Computed values

When zinc-blende CdTe in F-43m (-1% biaxial strain in the (110) plane) is calculated with PBEsol, the hole mass (harmonic mean over directions) is 0.138 m_e, the shear modulus (Hill average) is 13.90 GPa, the Young's modulus (Hill average) is 37.72 GPa, the energy relative to the unstrained cell is 1.452 meV/atom and the mean in-plane stress, positive in tension is -0.656 GPa. When unstrained CdTe (F-43m) is measured, the hole mass is 0.63 m_e and the shear modulus is 14.2 GPa. When unstrained CdTe (zincblende, F-43m) is measured, the Young's modulus is 37 GPa.

We ran r2SCAN on tetragonal BaCu2Se2 in I4/mmm, No. 139 (biaxially strained by -1.5% in the (001) plane) (remark: doubtful) and found that its hole mass (harmonic mean over directions) is 0.349 m_e.